{"compound": "reaction Ru(EtCp)2(g) + 5/2 CH3OH(g) → Ru(s) + 7 C2H4(g) + 5/2 CO(g)", "method": "ωB97M(2) with measured sublimation enthalpies", "remark": "the same calculation in ωB97M-V missed its lab check", "change in enthalpy on reaction, ΔH, at 298 K [eV]": 5.72}
{"compound": "reaction Co(Me-amd)2(g) + SiH3CH3(g) → CoSi(s) + HMe-amd(g) + CH3NCNCH3(g) + C2H4(g) + 2 H2(g)", "system": "HMe-amd: N,N'-dimethylacetamidine, Me-amd: N,N'-dimethylacetamidinate", "method": "ωB97M(2) with measured sublimation enthalpies and rev-vdW-DF2's formation energy of the solid", "remark": "the same calculation in ωB97M-V missed its lab check", "change in enthalpy on reaction, ΔH, at 298 K [eV]": 0.26}
{"compound": "the reaction Rh(Me-amd)(CO)2(g) + 2 NH3(g) → Rh(s) + 4 HCN(g) + 2 CO(g) + 11/2 H2(g)", "system": "Me-amd: N,N'-dimethylacetamidinate", "method": "ωB97M(2) with measured sublimation enthalpies", "remark": "the same calculation in ωB97M-V missed its lab check", "change in enthalpy on reaction, ΔH, at 298 K [eV]": 6.85}
{"compound": "the reaction Ni(CH2CHCH2)Cp(g) + 3 AlH3(N(CH3)3)(g) → NiAl3(s) + 3/2 CpH(g) + 3 N(CH3)3(g) + 4 H2(g) + 1/2 CH4(g)", "method": "CCSD(T) with measured sublimation enthalpies and rev-vdW-DF2's formation energy of the solid", "change in enthalpy on reaction, ΔH, at 298 K [eV]": -1.69}